First-principles data

low-cristobalite SiO2(101) (single-silanol coverage: 4.9 nm⁻²), band of the Si-O stretch of O bonded to Si and Zn (one mode per cell) at the reacting site after the step O-SiMe3* + ZnEt2 → O-ZnEt* + SiMe3Et (earlier: SiMe3(NMe2) binds at O-H and loses NMe2 as HNMe2), in-plane cell area of 1.6 nm²
functional: r²SCAN+rVV10
remark: the product may have lower forms
mean length of the stretching bonds: 1.582 Å
Cartesian force constant between the bond's two atoms (along the bond): 33.2 eV/Å²